Computed values

When the gas-phase dissociation Ir(CO)(CNMe) → Ir(CO) + CNMe (CNMe: methyl isocyanide) is calculated with PBE0-D3(BJ)//ωB97X-D3(BJ) (remark: not checked against measurements), the bond strength (BDE, 0 K) is 2.47 eV.
We ran HSE06-D3(BJ)//r²SCAN+rVV10 with a ωB97M-V cluster correction on the etch step (*Ge)(*Si)SiF2 + HF(g) → (*Ge)SiF3 + *SiH (HF breaking the Si-Si back bond; once the site has reacted with 1 F2; Ge in place of one of the site's Si neighbours) on F-Si(100) surface (2×1, 1 F on each dimer atom) (periodic slab with a lateral area of 1.18 nm²) (remark: r2SCAN+rVV10 missed its lab check on barriers) and found that its intrinsic activation barrier (referenced to the adsorbed reactants) is 1.62 eV, its energy of the transition state with respect to the infinitely separated reactants is 1.32 eV, its ΔE‡_rev is 2.62 eV and its effective barrier (largest energy rise from an earlier to a later state along the pathway) is 1.62 eV.
We ran ωB97X-D3(BJ) on gaseous Fe(CO)3(N2) (name: tricarbonyl(dinitrogen)iron) and found that its zero-point energy correction is 0.858 eV.
We ran scalar-relativistic r²SCAN on the aluminum–strontium neutral-atom pair in isolation (lowest state identified, spin-unrestricted SCF) and found that its number of spin-up minus spin-down electrons with the atoms 0.2 Å apart is 1, its number of spin-up minus spin-down electrons with the atoms 0.25 Å apart is 1, its number of spin-up minus spin-down electrons with the atoms 0.3 Å apart is 3, its number of spin-up minus spin-down electrons with the atoms 0.35 Å apart is 3, its number of spin-up minus spin-down electrons with the atoms 0.4 Å apart is 1 and its number of spin-up minus spin-down electrons with the atoms 0.45 Å apart is 1.
We ran rev-vdW-DF2 on atomic H adsorbed on Si-terminated CoSi2(111) precovered with 2.0 Co(Cp) per nm² (simulation cell of 1.49 nm² in the surface plane) (remark: this method missed its lab check on clean surfaces) and found that its formation energy relative to H2(g) is -0.23 eV.
We ran DD-PBE0 on HSE06 geometries on the (Ge_Si + Ge_Si) complex in α-quartz silica (space group No. 154) (charge -1, spin 1/2, about C1 symmetry, nucleus: Ge with 4 O at 1.79 to 1.92 Å, part of the defect and with the most spin) (remark: this charge is never the stable one; the isotropic part lacks core polarization) and found that its ⁷³Ge isotropic HF parameter a is -642 MHz and its anisotropic ⁷³Ge hyperfine coupling constant b (A∥ = a + 2b) is -13.0 MHz.
We ran transition-state theory on rev-vdW-DF2//r²SCAN+rVV10 on MoCl5 adsorbed on a full inhibitor layer of butylphosphonic acid (bound by BuPO3H2 → PC4H10O3* + ½ H2; 5.6 per nm²), less one molecule per cell, on bare TiN(100) slab (lateral cell area: 1.78 nm²) (remark: not checked against measurements; each molecule is taken to wait as the bound ion; the adsorbed precursor is ionized, so this holds only at about one per cell; with estimated vibrations) and found that its Arrhenius activation energy of molecular desorption at 400 °C is 1.12 eV, its lg(k_des/s⁻¹), molecular desorption, T = 250 °C is 6.1, its lg(k_des/s⁻¹), molecular desorption, T = 400 °C is 8.5 and its lg(k_des/s⁻¹), molecular desorption, T = 550 °C is 10.0.
We ran r²SCAN with semicore states on an O atom (bonded to 4 In at 2.10 to 2.43 Å) in a-In-Ga-O (cation ratio In:Ga = 2:1) (quenched structure 1, no defects) (remark: such values missed their lab check; a learned potential made the glass) and found that its ¹⁷O NMR quadrupolar coupling parameter C_Q is 2.54 MHz.
When a 5-atom Mo cluster on bare β-Si3N4(0001) (unreacted with the surface) is calculated with rev-vdW-DF2 (remark: the same calculation in r2SCAN+rVV10 missed its lab check; an atom lies within the surface; the surface is metastable, as it has a lower form; the flat form isn't level), the energy of the heaped or upright form less the flat-lying form is -0.52 eV.
We ran harmonic transition-state theory on rev-vdW-DF2 on the carbon-depositing step CCHCHCCCHC* → CHCHCCCHC* + C* on the (211) face of iridium (remark: this method missed its lab check on barriers) and found that its log10 k_fwd (s⁻¹) at 200 °C is 1.8, its log10 k_fwd (s⁻¹) at 300 °C is 3.8, its log10 k_fwd (s⁻¹) at 400 °C is 5.1 and its lg(k_rev/s⁻¹) at 300 °C, site-normalised, unit coverages is 0.1.
We ran LAK on r²SCAN geometries on an O atom (neighbours Ga at 1.87 Å (which has 3 O), Ga at 1.87 Å (4 O), Ga at 1.94 Å (5 O); 2.42 Å from the defect) at an O vacancy (charge 0; the missing O was bonded to 3 Ga; nearest metals Ga at 1.3 Å, Ga at 1.7 Å, Ga at 3.0 Å, Ga at 3.2 Å and Ga at 3.3 Å) in glassy Ga2O3 (remark: such values missed their lab check; a learned potential made the glass; includes a lasting rearrangement of the glass) and found that its ¹⁷O NMR quadrupolar coupling parameter C_Q is 5.54 MHz and its ηQ is 0.29.
When the reaction Ru(tmm)(CO)3 → C7H5O3Ru* + H* (by C-H scission; Ru(tmm)(CO)3 = tricarbonyl(trimethylenemethane)ruthenium) at a full inhibitor layer of ethanol (bound by EtOH → C2H5O* + ½ H2; 6.7 per nm²) on W(110) (clean surface) (at a gas pressure of 10 Pa, in a 1.48 nm² simulation cell) is calculated with transition-state theory on rev-vdW-DF2//r²SCAN+rVV10 (remark: not checked against measurements; from a constrained structure, not a true saddle; the inhibitors move aside, over an unknown barrier; the top may be a constrained point on the way into the layer; with estimated vibrations), the base-10 logarithm of the per-site net rate in s⁻¹ at 150 °C, assuming no competing reactions is -44.6, the base-10 logarithm of the per-site net rate in s⁻¹ at 250 °C, assuming no competing reactions is -36.8 and the base-10 logarithm of the per-site net rate in s⁻¹ at 350 °C, assuming no competing reactions is -31.5.
When Al interstitial migration in Ta4N5 (space group No. 87) is calculated with r2SCAN, the net atomic charge of Al from Bader analysis, lowest-energy state is 2.53 e, the m_Al, lowest-energy state is 0.0 μB, the defect-induced volume change upon relaxation, lowest-energy state is 3.8 Å3 and the minimum Al-N distance in the ground state is 2.03 angstrom.
When CH3CH2CH2CH3 adspecies on the Si termination of Mo3Si(110) is calculated with rev-vdW-DF2, the change in zero-point energy upon adsorption is -0.01 eV, the net charge of the adsorbed species by Bader analysis is -0.04 e, the adsorption-induced work function shift Δφ for a surface area of 1.35 nm² per adsorbate is -0.24 eV and the harmonic ν_max of the adsorbate is 3002 cm⁻¹.
When GeH4(ads) on surface-fluorinated wurtzite-structure ZnO(10-10) with 11.9 F per 100 Å² (molecularly adsorbed at 0.75 per nm²) is calculated with r²SCAN+rVV10 (remark: the surface is metastable, as it has a lower form), the net charge of the adsorbed species by Bader partitioning is 0.09 e and the adsorption-induced change in vacuum level, ΔE_vac is -0.35 eV.
When the gas-phase reaction ZnH(NMe2) → Zn + HNMe2 is calculated with r²SCAN-D4//PBE0-D3(BJ) (remark: not checked against measurements), the enthalpy of activation, ΔH‡, at T = 298 K for one step is 218.4 kJ/mol.
When the reaction MoF6 → MoF5* + F* on Cu native-oxide surrogate, Cu2O(100) with 5.6 bridging OH per square nanometer (lateral cell area: 1.43 nm²) is calculated with optB88-vdW//r²SCAN+rVV10 (remark: r2SCAN+rVV10 missed its lab check on barriers; a spin crossing wasn't calculated; a structure isn't fully relaxed; an electron probably moves on adsorption; the adsorbed molecule is an ion), the ΔE‡ (from the adsorbed state) is 0.89 eV.
We ran PBEsol ΔSCF on r²SCAN+rVV10 geometries on an I atom (bonded to Si, and to Ti of the surface; one of 2 alike) of intact adsorbed SiH2I2 on bare C54-TiSi2(001) (coverage 0.64 per nm²) (remark: not checked against measurements; the thin slab distorts; the surface is metastable, as it has a lower form; at best metastable, as a reacted form is lower) and found that its I 3d5/2 XPS chemical shift referenced to I bonded to Si in the free SiH2I2 molecule after addition of the adsorbate-free surface's work function is -2.02 eV.
We ran r2SCAN on an In atom (bonded to 4 O; to 5 O without the defect; 2.38 Å from the defect) at an O vacancy holding one H (charge -1; as H on metal; the missing O was bonded to 3 In and 1 Zn; nearest metals In at 1.9 Å, In at 2.2 Å, In at 2.2 Å, In at 2.4 Å and Zn at 2.9 Å) in amorphous In-Ga-Zn oxide (In:Ga:Zn = 4:2:3) (remark: not checked against measurements; a learned potential made the glass; it may ionize in a larger cell; metals trap two of the electrons, and in HSE06 such forms are almost never as stable as charge +1; without the cell's charged background, about 0.2 eV higher per unit of positive charge; with the core hole its sign may differ) and found that its initial-state contribution to the In 1s binding energy shift from the average over In atoms in the defect-free film is 0.10 eV and its initial-state In 1s core-level shift (CLS) from the same atom's binding energy in the pristine structure is 0.32 eV.
When the aqueous cleavage of the Si-N bond of Si(OH)3-NHSi(OH)3 (a cluster model of silicon nitride) by HF2⁻ (3 further explicit waters, etchant at 1 mol/L, associative path) is calculated with PBE0-D3(BJ)/SMD//B3LYP-D4 (remark: this method missed its lab check; ωB97M-V's Si-N barriers are far below those from measured etch rates), the ΔG‡ at 25 °C (maximum rise in G from the reactants or any prior minimum) is 48.0 kJ/mol and the lg(k/s⁻¹) per bond from Eyring theory at 25 °C and c(etchant) = 1 mol/L is 4.4.
When the gas-phase dissociation BH(AsH3)⁻ (rearranged) → BH⁻ + AsH3 is calculated with ωB97M-V//ωB97X-D3(BJ) (remark: not checked against measurements), the D(0 K) is 3.90 eV.
When a Zn atom (bonded to 4 O; 3.65 Å from the defect) at an O vacancy holding one H (charge +1; as H on metal; the missing O was bonded to 2 In and 2 Zn; nearest metals Zn at 1.8 Å, In at 2.1 Å, In at 2.3 Å, Zn at 2.5 Å and In at 3.1 Å) in amorphous mixed oxide of indium, gallium and zinc in the atomic proportions 1:1:2 is calculated with r2SCAN (remark: not checked against measurements; a learned potential made the glass; without the cell's charged background, about 0.2 eV higher per unit of positive charge; with the core hole its sign may differ), the initial-state contribution to the Zn 1s binding energy shift from the average over Zn atoms in the defect-free film is 0.22 eV and the initial-state Zn 1s core-level shift (CLS) from the same atom's binding energy in the pristine structure is 0.08 eV.
We ran HSE06 on r²SCAN geometries on an O atom (bonded to 3 In and 1 Ga; 2.71 Å from the defect) at an O vacancy holding two H (charge +2; as one H on metal and a hydroxyl; the missing O was bonded to 2 In, 1 Ga and 1 Zn; nearest metals In at 1.6 Å, Ga at 2.4 Å, In at 2.5 Å, Zn at 2.8 Å and In at 3.7 Å) in amorphous mixed oxide of indium, gallium and zinc in the atomic proportions 4:1:1 (remark: such values missed their lab check; a learned potential made the glass) and found that its ¹⁷O NMR quadrupolar coupling parameter C_Q is 2.64 MHz.
We ran PBE0-D3(BJ) on gaseous TeH(CF3) and found that its Te-H bond length (central atom to ligand) is 1.657 angstrom, its Te-C bond length (central atom to ligand) is 2.173 angstrom, its IAO atomic charge at the Te centre is 0.17 e and its atoms-in-molecules (AIM) charge of the central Te atom is 0.52 e.